Simulation summary

Within DFT-r2SCAN, GaLaCaGe (space group Amm2) is found to have a bulk modulus of 55 GPa.
Within PET-OMat-S (machine-learned potential), Zn6CTeCl6 (space group P4/mmm) is found to have a lowest ω_opt(Γ) (< 0 if imaginary) of -250.0 cm^-1.
Within rev-vdW-DF2, NbW3Si8 (space group Cmmm) (remark: doubtful: it includes the strain energy of another functional's geometry) is found to have a ΔEf of -0.31 eV per atom.
TeSe3O (space group P1) (at 2 GPa) was studied in DFT-PBEsol (remark: doubtful), where its orientationally averaged effective hole mass (harmonic average) equals 0.572 mₑ.
Within DFT-PBEsol, Sr2Ca2Mg2P2BiSb (space group Cm) is found to have a lattice constant a of 16.63 Å, a b of 4.425 Å, a c of 7.654 Å, a volumetric mass density of 4.107 g cm⁻³, a ⟨dNN⟩ of 2.790 Å and a lattice parameter β (conventional cell) of 90.31 deg.
HfFeAl5 (space group P4/mmm) was studied in rVV10 (remark: doubtful: it includes the strain energy of another functional's geometry), where its ΔEf equals -0.37 eV per atom.
RhRuTi6 (space group I4/mmm) was studied in DFT-HSE06, where its ΔEf equals -0.48 eV per atom.
Co4Pd (space group R-3m) was studied in EAM (force field), where its cell volume per atom equals 12.1 Å³ per atom.